Calculated properties

1. alpha-quartz silica (space group P3221), F–F complex (F_O–F_i), charge 0, atom: F with 1 Si at 1.59 Å, part of the defect, the lower in binding energy of 2 such: PBEsol ΔSCF on r2SCAN geometries (remark: such values missed their lab check, which had only other elements) core-level F 1s binding-energy shift (relative to F on O's site at charge +1) -3.99 eV
2. IGZO (space group P2/m), Sb-for-Ga substitution (SbGa), Ga and Zn ordered in rows, charge +1, spin 1/2, about Cs symmetry: PBEsol on HSE06 geometries (remark: this charge is never the stable one) net spin on all the Ga atoms 0.05 electrons, net spin on all the In atoms 0.03 electrons, net spin on all the O atoms 0.65 electrons, net spin on all the Sb atoms 0.23 electrons, net spin on all the Zn atoms 0.05 electrons
3. monoclinic hafnium oxide (space group P21/c), vacancy–vacancy complex (VHf–VO), charge -3, spin 1/2, on the O site with 3 Hf at a mean 2.08 Å, about C1 symmetry, nucleus: O with 4 Hf at 2.15 to 2.23 Å, 2.23 Å from the atom with the most spin: PBEsol on HSE06 geometries isotropic ¹⁷O hyperfine coupling a -9.46 MHz, axial ¹⁷O hyperfine coupling b (A∥ = a + 2b) -1.64 MHz, net spin on the atom (in its Voronoi cell) 0.013 electrons
4. clean Ru(0001) surface, Cl atom (in Cl4W; bonded to W) of the adsorbed product of the step WCl5 → WCl4* + Cl*, coverage 0.99 per nm²: RPBE ΔSCF on r2SCAN+rVV10 geometries (remark: its lab check passed, but had no case like this; the product may have lower forms) core-level Cl 2p3/2 binding energy (from the Fermi level, calibrated to one measured line) 198.20 eV
5. N2H4 on clean Si(100)-p(2×2) with buckled dimers, coverage 0.85 per nm², reacted: split into 2 × NH2 (on Si), 1 N-N bond opened: HSE06-D3//r2SCAN+rVV10 (remark: the same calculation in r2SCAN+rVV10 missed its lab check; other products may be lower) reactive adsorption energy from the gas (negative if exothermic) -4.47 eV
6. hydrogenated amorphous carbon (a-C:H) with 36% H (modelled as C96H54), one HCl molecule, at one cell's bottleneck, in a ring of 17 C atoms, centred 1.51 Å from the nearest atom of the undisturbed glass, closest contact H to C 1.92 Å: r2SCAN on r2SCAN+rVV10 geometries (remark: not checked against measurements; the glass is a bond-switching model; for the intact gas, which may also react with the glass) barrier to permeation (highest point of the easiest path through the glass, relative to the free gas) 2.79 eV, barrier to diffusion (highest point of the easiest path through the glass, relative to the lowest site) 2.79 eV
7. amorphous In-Ga-Zn oxide (In:Ga:Zn = 1:1:2), O atom (bonded to 3 In; 2.89 Å from the defect) at an O vacancy holding one H (charge +1; as H on metal; the missing O was bonded to 3 In and 1 Zn; nearest metals Zn at 1.9 Å, In at 2.2 Å, In at 2.3 Å, In at 2.7 Å and Zn at 3.6 Å): r²SCAN (remark: not checked against measurements; a learned potential made the glass; includes a lasting rearrangement of the glass; without the cell's charged background, about 0.2 eV higher per unit of positive charge; with the core hole its sign may differ) initial-state O 1s binding-energy shift (relative to its element's mean in the defect-free film) -0.20 eV, initial-state O 1s binding-energy shift (relative to the same atom without the defect) 0.07 eV
8. clean Mo(110) surface, bis(tert-butylimido)bis(dimethylamido)molybdenum adsorbed on a full inhibitor layer of bis(dimethylamino)dimethylsilane (bound by SiMe2(NMe2)2 → SiC6H17N2* + ½ H2; 2.0 per nm²), 1.54 nm² cell: transition-state theory on r2SCAN+rVV10 (remark: not checked against measurements; with estimated vibrations) log10 of the rate constant of molecular desorption in s⁻¹ (150 °C) 11.9
9. non-crystalline In–Ga–Zn oxide with [In]:[Ga]:[Zn] = 3:2:1, O atom (bonded to 3 In and 1 Ga; 3.90 Å from the defect) at an O vacancy holding two H (charge +2; as one H on metal and a hydroxyl; the missing O was bonded to 2 In, 1 Ga and 1 Zn; nearest metals Ga at 1.9 Å, Zn at 2.4 Å, In at 2.7 Å, In at 3.0 Å and In at 3.7 Å): LAK on r2SCAN geometries (remark: such values missed their lab check; a learned potential made the glass) quadrupole coupling C_Q of ¹⁷O 2.90 MHz
10. fluorine incorporated in place of oxygen in an amorphous oxide of In, Ga and Zn in the atomic ratio 1:4:1, at an O site originally bonded to Ga at 1.90 Å, Ga at 1.90 Å, Ga at 1.92 Å: HSE06 (relaxed in HSE06) (remark: a learned potential made the glass; not checked against measurements; one site in one model; may include the glass's own relaxation; includes a lasting rearrangement of the glass) transition level below conduction band (+1/-1) -0.14 eV